PF3 on I-precovered Mo(110) (3.4 I/nm²), in-plane cell area 1.75 nm² by RPBE//rev-vdW-DF2 (remark: the same calculation in rev-vdW-DF2 missed its lab check on clean surfaces; the clean surface's cell may differ in width) -> change in adsorption energy from the clean surface (positive if weaker) -0.05 eV
H2 adsorbed on Ni/Si-terminated NiSi(111) precovered with 5.2 H per nm², 1.16 nm² cell by RPBE//rev-vdW-DF2 (remark: the same calculation in rev-vdW-DF2 missed its lab check on clean surfaces; the search may have missed a lower arrangement of the layer; it binds differently on the clean surface) -> change in adsorption energy from the clean surface (positive if weaker) 0.11 eV
H2 on H-precovered Rh(111) (7.9 H/nm²), in-plane cell area 1.01 nm² by RPBE//rev-vdW-DF2 (remark: the same calculation in rev-vdW-DF2 missed its lab check on clean surfaces; it may split as it lands) -> change in adsorption energy from the clean surface (positive if weaker) 0.10 eV
MoF adsorbed on the silicon-terminated (112) face of tetragonal MoSi2 already covered with 12.1 fluorine atoms per square nanometer, in-plane cell area 1.24 nm² by r2SCAN+rVV10//rev-vdW-DF2 (remark: the same calculation in rev-vdW-DF2 missed its lab check on clean surfaces; the surface itself rearranges; an adsorbed state may be short-lived; may include a further rebuilding of the surface) -> change in adsorption energy from the clean surface (positive if weaker) 0.82 eV
Al(CH3)3 adsorbed on Al/Ni-terminated NiAl(110) precovered with 0.6 iPr-amd per nm², 1.64 nm² cell, iPr-amd: N,N'-diisopropylacetamidinate by r2SCAN+rVV10//rev-vdW-DF2 (remark: the same calculation in rev-vdW-DF2 missed its lab check on clean surfaces; the clean surface's cell may differ in width) -> change in adsorption energy from the clean surface (positive if weaker) -0.03 eV
AlCp adsorbed on Al-terminated θ-CuAl2(001) precovered with 10.9 Al per nm², in-plane cell area 1.46 nm² by optB88-vdW//rev-vdW-DF2 (remark: the same calculation in rev-vdW-DF2 missed its lab check on clean surfaces; it binds differently on the clean surface) -> change in adsorption energy from the clean surface (positive if weaker) -0.32 eV
RuO4 adsorbed on Ru(0001) already carrying 5.9 NH adsorbates per square nanometre, in-plane cell area 1.02 nm² by optB88-vdW//rev-vdW-DF2 (remark: the same calculation in rev-vdW-DF2 missed its lab check on clean surfaces; an adsorbed state may be short-lived; it may split as it lands; a ligand has nearly left the adsorbed molecule) -> change in adsorption energy from the clean surface (positive if weaker) 0.67 eV
Ir(EtCp)(chd) adsorbed on Ir(111) precovered with 7.4 O per nm², 1.61 nm² cell, chd: 1,3-cyclohexadiene by rev-vdW-DF2 (remark: this method missed its lab check on clean surfaces; includes a transfer of charge that depends on the cell, and is probably overstated; an adsorbed state may be short-lived; it binds differently on the clean surface) -> change in adsorption energy from the clean surface (positive if weaker) 0.10 eV